HSE06 predicts that a vacancy of O next to a vacancy of Si in α-quartz SiO2 (P3221) (charge -1, spin 1/2, about C1 symmetry, nucleus: Si with 4 O at 1.59 to 1.65 Å, 1.59 Å from the atom with the most spin) (remark: the isotropic part lacks core polarization) has a smallest-magnitude principal value of the ²⁹Si hyperfine tensor of 21.0 MHz, a ²⁹Si principal hyperfine coupling constant (intermediate in magnitude) of 24.9 MHz and a largest-magnitude principal value of the ²⁹Si hyperfine tensor of 27.2 MHz.

HISS gives N(Al) in wurtzite AlN (No. 186) (total magnetic moment 1 μB for q = +3 and 0 μB for q = +2, metastable configuration at q = +2) (remark: this method missed its lab check) a trap level Et − Ev (3+/2+) of 1.07 eV and a trap depth Ec − Et (3+/2+) of 5.54 eV.

scalar-relativistic ωB97M-V gives the S + Nb system (two neutral atoms in free space) (lowest-energy state found, zero impact parameter, as a function of c.m. collision energy) (remark: not checked against measurements) a distance of closest approach at 1000 eV of 0.535 Å and a distance of closest approach at 3000 eV of 0.3637 Å.

rev-vdW-DF2 predicts that the dissociation of BOC(CH3)(CHC(CH3)(O))* into acac* and B* on Cu(111) (acac: acetylacetonate) has a length of the breaking B-O bond in the transition state of 2.33 Å, a magnitude of the imaginary frequency at the transition state in the rigid-slab approximation of 98 cm-1, a q_Bader(ads) at the TS of -0.66 e and a ZPE difference between transition state and initial state of -0.04 eV.

LAK on r²SCAN geometries predicts that an O atom (bonded to 3 Ga; 3.56 Å from the defect) at interstitial H (charge +1; as a hydroxyl; nearest metals Ga at 2.4 Å, Ga at 2.4 Å, Ga at 2.7 Å, Ga at 2.7 Å and Ga at 2.7 Å) in Ga2O3 in the amorphous state (remark: such values missed their lab check; a learned potential made the glass) has a ¹⁷O quadrupolar coupling constant C_Q of 6.05 MHz.

HSE06 gives Fe on W's site in 2H-WSe2 (P63/mmc) (remark: a further charge may be stable; this method missed its lab check) a most positive stable charge state of 0.00 e and a lower limit of the stable charge states of -2 e.

LAK on r²SCAN geometries gives an O atom (bonded to 1 In, 1 Ga and 2 Zn; 3.46 Å from the defect) at interstitial H (charge -1; as a hydroxyl; nearest metals Zn at 2.5 Å, In at 2.7 Å, Ga at 2.8 Å, In at 2.8 Å and In at 3.0 Å) in amorphous 1:3:2 indium-gallium-zinc oxide (remark: such values missed their lab check; a learned potential made the glass; metals trap two of the electrons, and in HSE06 such forms are almost never as stable as charge +1; includes a lasting rearrangement of the glass) a ¹⁷O quadrupolar coupling constant C_Q of 1.65 MHz.

PBE0-D3(BJ)//ωB97X-D3(BJ) predicts that the post-reactive complex in the gas-phase abstraction reaction of WF6 with SiCl3 to give WF5 and SiCl3F (spin doublet) (remark: not checked against measurements; strong spin-orbit coupling is left out) has a ΔH_298 with respect to the isolated reactants of -159.0 kJ/mol.

transition-state theory on r²SCAN+rVV10 predicts that the reaction MoCl5 → MoCl4* + Cl* at a full inhibitor layer of tris(dimethylamino)(methyl)silane (bound by SiMe(NMe2)3 → SiC5H15N2* + C2H6N*; 1.3 per nm²), less one molecule per cell, on bare Mo(110) slab (1.54 nm² slab cell, gas phase at 10 Pa) (remark: not checked against measurements; an upper limit; other bonds change too; with estimated vibrations) has a log10 of net reaction events per site per second at 250 °C, disregarding competing reactions of 4.1, a log10 of net reaction events per site per second at 400 °C, disregarding competing reactions of 4.1 and a log10 of net reaction events per site per second at 550 °C, disregarding competing reactions of 4.0.

BEEF-vdW on rescaled rev-vdW-DF2 geometries predicts that substitutional In at a site 2.2 Å below the Rh(111) surface (remark: the same calculation in rev-vdW-DF2 missed its lab check on pure metals) has a substitution energy E_sub with InH3 gas minus 3/2 H2 as the In reservoir and solid Rh as the Rh reservoir of -2.40 eV and an energy of the impurity at this site relative to the same kind of site 4.3 Å deep (negative means more stable here) of -0.23 eV.

r2SCAN predicts that an O atom (bonded to 2 In and 1 Ga at 1.86 to 2.14 Å) in underdense amorphous InGaZnO4 of density 4.75 g/cm³ (no defects, quench #7) (remark: such values missed their lab check; a learned potential made the glass) has a ¹⁷O quadrupolar coupling constant C_Q of 4.59 MHz and an electric-field-gradient (EFG) asymmetry η of 0.45.

ωB97M-V//ωB97X-D3(BJ) predicts that F⁻ formation from gas-phase SiH2FI⁻ by neutral loss of SiH2I (remark: not checked against measurements) has an energy of dissociation at 0 K of 3.52 eV.

transition-state theory on rev-vdW-DF2//r²SCAN+rVV10 predicts that the reaction O-[C3H9Si]* + HfCl4 → O-HfCl3* + [C3H9Si]Cl at a full inhibitor layer of (dimethylamino)trimethylsilane (bound by SiMe3(NMe2) + H* → SiC3H9* + C2H7N; 3.4 per nm²), less one molecule per cell, on amorphous TiO2 with 4.1 OH per nm² (1.46 nm² cell, gas at 10 Pa) (remark: not checked against measurements; one patch of a glass that a learned potential made; with estimated vibrations) has a log10 of net reaction events per site per second at 150 °C, disregarding competing reactions of -5.7, a log10 of net reaction events per site per second at 250 °C, disregarding competing reactions of -3.6 and a log10 of net reaction events per site per second at 350 °C, disregarding competing reactions of -3.3.

r2SCAN gives W(Al) in RuAl (No. 221) (rich limits from the elemental reference phases or the onset of spontaneous vacancy formation, neglecting secondary compound phases) (remark: not checked against measurements) an E_sol(W), Ru-rich, μ_W = E_bulk(W) of -1.16 eV and an E_sol(W), Al-rich, μ_W = E_bulk(W) of 0.27 eV.

RPBE//rev-vdW-DF2 predicts that cyclo[C(CH(CH3)2)CH2CH2CH(CH3)CHCH] adsorbed on Ru(10-11) (remark: the same calculation in rev-vdW-DF2 missed its lab check) has a formation energy ΔEf with respect to gaseous CH4 and H2 of 9.48 eV.

r²SCAN-D4//ωB97X-D3(BJ) predicts that the gas-phase dissociative ionization e⁻ + TiCpMe3 → TiCpMe2 + CH3⁺ + 2 e⁻ (remark: not checked against measurements) has a thermochemical onset at 0 K of 12.53 eV.

r²SCAN+rVV10 gives polar orthorhombic (Pca21) ZrO2 with Gd on 3.12% of the cation sites and Ta on 3.12% of the cation sites (stress-free, one quasi-random Zr30GdTaO64 cell) (remark: not checked against measurements; 4f levels left out) a calculated Eg (counting any defect levels) of 4.1 eV.

r2SCAN predicts that a freestanding 0.67 nm thick membrane with (111) surface orientation, made of Nb (No. 229) (7 ML thick) (remark: not checked against measurements; magnetic here, unlike the bulk, perhaps spuriously) has an energy per atom relative to the bulk crystal at 0 K of 0.856 eV per atom and an energy relative to bulk, normalised to the nominal surface area (T = 0 K) of 2.52 J/m².

transition-state theory on optB88-vdW//r²SCAN+rVV10 (no better than guessing on published processes) predicts that the initial uptake of HfCl4 after the inhibitor acetic acid (100 Pa; a full layer wherever it stays) on a-MoO3 (4.1 OH/nm², model of Mo native oxide) vs. a-SiO2 (4.1 OH/nm²) (10 Pa precursor partial pressure) (remark: r2SCAN+rVV10 missed its lab check on sticking probabilities; first steps on ideal surfaces, not a film's selectivity; one patch of a glass that a learned potential made; the limits are for a further step that takes 1 s or no time; the slab has a lower form; this approach missed its lab check on selectivity; uptake on SiO2 may be too low; uptake on oxidised Mo is rough) has a lower-bound estimate of the decadic logarithm of the uptake-rate ratio of oxidised Mo to SiO2 at 150 °C of -5.0 and an upper end of the estimated range of log10 of the oxidized Mo to SiO2 uptake rate ratio at 150 °C of 2.3.

DD-PBE0 on HSE06 geometries predicts that Cu(Hf) in monoclinic HfO2 (charge -1, spin 1, about C1 symmetry, nucleus: Cu with 6 O at 1.92 to 2.31 Å, part of the defect and with the most spin) (remark: transition-metal guests' couplings missed their lab check; the ground state is unsure; much of the isotropic part may be the PAW potential's error; the orbital term is left out, and may be large) has an isotropic hyperfine coupling constant a_iso for ⁶³Cu of -284 MHz.

transition-state theory on rev-vdW-DF2//r²SCAN+rVV10 (no better than guessing on published processes) gives the initial uptake of MoO2Cl2 with no inhibitor on clean C54 TiSi2(001) versus amorphous HfO2 with 6.7 OH groups per nm² (10 Pa precursor partial pressure) (remark: this method missed its lab check on sticking probabilities; first steps on ideal surfaces, not a film's selectivity; one patch of a glass that a learned potential made; the slab has a lower form; this approach missed its lab check on selectivity; uptake on TiSi2(001) may be too high) a log₁₀ of the uptake-rate ratio of TiSi2(001) to HfO2 at 250 °C of 0.0, a log₁₀ of the uptake-rate ratio of TiSi2(001) to HfO2 at 400 °C of 0.1 and a log₁₀ of the uptake-rate ratio of TiSi2(001) to HfO2 at 550 °C of 0.4.

HSE06 gives Ru(Ga) in wurtzite GaN (total magnetic moment 3 μB for q = 0 and 4 μB for q = -1, metastable configuration at q = 0) (remark: a lower electronic state was found; the spin is unsure; such values missed their lab check) a structural relaxation energy of the q = 0 state from the atomic positions of the q = -1 state of 0.69 eV, a Huang–Rhys factor on the q = 0 potential energy surface, starting from the q = -1 structure of 23, an energy of the effective phonon mode at charge 0, 1D configuration coordinate for the 0/-1 transition of 26 meV, a structural relaxation energy of the q = -1 state from the atomic positions of the q = 0 state of 0.77 eV, a Huang–Rhys factor on the q = -1 potential energy surface, starting from the q = 0 structure of 24 and an energy of the effective phonon mode at charge -1, 1D configuration coordinate for the 0/-1 transition of 28 meV.

HSE06 predicts that one N atom replacing one O atom in amorphous In-Ga-Zn oxide (In:Ga:Zn atomic ratio 1:2:1) (original O-site coordination: Ga, Zn and In at 1.85, 1.94 and 2.27 Å, respectively) (remark: a learned potential made the glass; not checked against measurements, and a related check on crystals missed; one site in one model) has a trap level Et − Ev (+/-) of 1.68 eV.

r²SCAN+rVV10 predicts that the coincidence interface of NiAl(110) with two sheets of graphene (commensurate 9:20 surface cells, θ = 30°, ε(graphene) = 0.8%, -1.2%) (remark: an idealized interface) has a shortest Al-C distance across the interface of 3.58 Å and a shortest Ni-C distance across the interface of 3.73 Å.